[DFT (PBEsol)] NZr2 (P4_2/mnm): lattice constant a = 5.368 Å, lattice constant c = 3.274 Å, density = 6.917 g/cm³, mean distance to the nearest neighbour = 2.249 Å, shortest distance between two atoms = 2.249 Å
[PBE+D3(BJ)] 3R-MoSSe (R3m): lattice constant a = 3.216 Å, lattice constant c = 18.39 Å, density = 6.259 g/cm³, mean distance to the nearest neighbour = 2.444 Å, mean spacing of the layers = 6.130 Å
[DFT (PBEsol)] Mg3O8Sn2Zn (R-3m): lattice constant a = 6.093 Å, lattice constant c = 14.84 Å
[PBE+D3(BJ)] S2Se2TaW (P3m1), point defect Nb_Ta (next to 3 S and 3 Se), site fraction 1/6: lattice constant a = 3.285 Å, lattice constant c = 24.78 Å, mean distance from the doped site to its 6 nearest neighbours = 2.516 Å, change in volume per atom = -0.110 %